Simulation summary

stannite Cu2HgSnSe4 (I-42m), +0.5% uniaxial strain along [110] by SevenNet-l3i5+D3(BJ) (machine-learned potential) → minimum optical phonon frequency ω_min at the Γ point (imaginary modes negative) 28.60 cm-1
cadmium mercury zinc sulfide Cd2HgZnS4 (#156) by AM05 → minimum optical phonon frequency ω_min at the Γ point (imaginary modes negative) 27.08 cm-1
indium gallium aluminum nitride In2Ga3AlN6 (#156) by PET-MAD-S 1.6 (machine-learned potential) → minimum optical phonon frequency ω_min at the Γ point (imaginary modes negative) 59.17 cm-1, Tr(κ_L)/3 at 300 K 73.62 W m⁻¹ K⁻¹, basal-plane (⊥ c) lattice thermal conductivity at T = 300 K 85.81 W m⁻¹ K⁻¹, c-axis lattice thermal conductivity at 300 K 49.23 W m⁻¹ K⁻¹, average κ_L at 300 K (isotopically pure) 78.75 W m⁻¹ K⁻¹
NiGaO3 (P63/mmc), +0.5% biaxial strain in the (11-20) plane by r²SCAN → minimum optical phonon frequency ω_min at the Γ point (imaginary modes negative) 64.58 cm-1
InGa3P2As2 (R3m), +1.12% shear strain between [0001] and [1-100] by GGA-PBEsol → minimum optical phonon frequency ω_min at the Γ point (imaginary modes negative) 40.20 cm-1
ZrNiCuAl (P-6m2) by PET-OMat-S (machine-learned potential) → minimum optical phonon frequency ω_min at the Γ point (imaginary modes negative) 112.4 cm-1
scandium indium oxide Sc3InO (#221) by GGA-PBEsol → minimum optical phonon frequency ω_min at the Γ point (imaginary modes negative) 153.2 cm-1, electron-phonon mass enhancement parameter λ 0.278, electron mean free path (EMFP) at 300 K 5.862 nm
B4P2AsSb (Pmm2) by GGA-PBEsol → minimum optical phonon frequency ω_min at the Γ point (imaginary modes negative) 134.0 cm-1
lead tin sulfide Pb3SnS4 (#12) by r²SCAN → minimum optical phonon frequency ω_min at the Γ point (imaginary modes negative) -48.43 cm-1
ordered In0.6Ga0.4As (#44) by GGA-PBEsol → minimum optical phonon frequency ω_min at the Γ point (imaginary modes negative) 46.04 cm-1, Tr(κ_L)/3 at 300 K 13.45 W m⁻¹ K⁻¹, average κ_L at 300 K (isotopically pure) 13.49 W m⁻¹ K⁻¹
HfCu4Au (F-43m) by MACE-MPA-0 (machine-learned potential) → minimum optical phonon frequency ω_min at the Γ point (imaginary modes negative) 82.84 cm-1
Hg2Zn2Se3Te (Cm), +2.4% biaxial strain in the (001) plane by r²SCAN → minimum optical phonon frequency ω_min at the Γ point (imaginary modes negative) 24.10 cm-1
F6 Fe1 N1 O2 (#65), pressurized to 6 GPa by r2SCAN+D3(BJ) → minimum optical phonon frequency ω_min at the Γ point (imaginary modes negative) -37.90 cm-1
Ge1 Si2 Zr2 (#15) by PET-OMat-S (machine-learned potential) → minimum optical phonon frequency ω_min at the Γ point (imaginary modes negative) 100.4 cm-1
Ru3Pt intermetallic (#221) by HSE → minimum optical phonon frequency ω_min at the Γ point (imaginary modes negative) 138.7 cm-1
Fe2NiGa intermetallic (#216) by GGA-PBEsol → minimum optical phonon frequency ω_min at the Γ point (imaginary modes negative) 214.6 cm-1
SrYCd4 intermetallic (#119) by GGA-PBEsol → minimum optical phonon frequency ω_min at the Γ point (imaginary modes negative) 33.32 cm-1
MoNiAl2 intermetallic (#225), (001) plane strained biaxially by +3%, remaining dimensions unchanged by MACE-MPA-0 (machine-learned potential) → minimum optical phonon frequency ω_min at the Γ point (imaginary modes negative) 121.7 cm-1
Al2In2N2PAs (Pmm2) by GGA-PBEsol → minimum optical phonon frequency ω_min at the Γ point (imaginary modes negative) 85.14 cm-1
yttrium titanium fluoride YTiF6 (#225) by GGA-PBEsol → minimum optical phonon frequency ω_min at the Γ point (imaginary modes negative) 35.83 cm-1
ordered Si0.5Sn0.5 (#166) by r²SCAN → minimum optical phonon frequency ω_min at the Γ point (imaginary modes negative) 47.72 cm-1
lanthanum platinum germanide La2PtGe3 (#44), in the unit cell of La2PtSi3 by PET-OMAD-S (machine-learned potential) → minimum optical phonon frequency ω_min at the Γ point (imaginary modes negative) -33.20 cm-1
Sc4Au3In (R-3m), at 3 GPa by GGA-PBEsol → minimum optical phonon frequency ω_min at the Γ point (imaginary modes negative) 28.83 cm-1
Cs3TlF4 (R3m), -1% biaxial strain in the (0001) plane by GGA-PBEsol → minimum optical phonon frequency ω_min at the Γ point (imaginary modes negative) 35.42 cm-1
hafnium aluminum boride Hf3Al2B4 (#155) by r²SCAN → minimum optical phonon frequency ω_min at the Γ point (imaginary modes negative) 114.2 cm-1
SrCaPt3Zn intermetallic (#160) by GGA-PBEsol → minimum optical phonon frequency ω_min at the Γ point (imaginary modes negative) 75.57 cm-1
SnCl3Br (Pmn21), at 4.5 GPa by rVV10 → minimum optical phonon frequency ω_min at the Γ point (imaginary modes negative) 40.35 cm-1
Cd2 Mg2 S1 Te3 (#8), pressurized to 1 GPa by GGA-PBEsol → minimum optical phonon frequency ω_min at the Γ point (imaginary modes negative) 30.06 cm-1
barium strontium nickel silicide BaSr3Ni4Si4 (#107), pressurized to 4 GPa by r²SCAN → minimum optical phonon frequency ω_min at the Γ point (imaginary modes negative) 86.48 cm-1
Ba4 I2 S1 Te1 (#10) by r²SCAN → minimum optical phonon frequency ω_min at the Γ point (imaginary modes negative) 45.16 cm-1
BaZrN2 (P4/nmm), at 4 GPa by r²SCAN → minimum optical phonon frequency ω_min at the Γ point (imaginary modes negative) 84.29 cm-1, mean electronic dielectric constant ε_∞ 6.867, static refractive index n(0) averaged over directions 2.621
epsilon-FeSi by GGA-PBEsol → minimum optical phonon frequency ω_min at the Γ point (imaginary modes negative) 212.6 cm-1, Tr(κ_L)/3 at 300 K 23.35 W m⁻¹ K⁻¹, average κ_L at 300 K (isotopically pure) 23.89 W m⁻¹ K⁻¹; vs observed: thermal conductivity = 10.1 W/(m K) (293 K)